According to r2SCAN+rVV10 with HSE06 band edges, Nb(110) on MgTiO3(10−14) (ilmenite structure) has an electron barrier of 0.82 eV.